Calculated properties

Compound, Space group, Case, Method, Remark, Work function [eV]
LaNi2GeSb, P4/nmm, "(110) surface, 4.3 Å film", HSE06, doubtful, 4.14
tetragonal PtNi3 (100) surface, "I4/mmm, no. 139", 9.0 Å thick layer, PBEsol, -, 5.19